DFT results

[PBEsol] MnBiS2Br(100) surface (C2/m, no. 12), 12.5 Å film (remark: not the ground state): maximum spin magnetic moment on a single atom = 4.269 μ_B
[r²SCAN+D3(BJ)-ATM] Cs2TlRuF6 (Fm-3m), (110) surface, 6.5 Å film: maximum spin magnetic moment on a single atom = 0.698 μ_B
[PBEsol] IrF4(100) surface (Fdd2, no. 43), 9.4 Å film (remark: doubtful): maximum spin magnetic moment on a single atom = 1.322 μ_B, density of states N(E) averaged over approximately E_F ± 0.2 eV = 0.760 states/eV per atom, spin polarisation in the vicinity of the Fermi level = -18.15 %
[r²SCAN+rVV10] MgNi2O4 (I41/amd): maximum spin magnetic moment on a single atom = 0.868 μ_B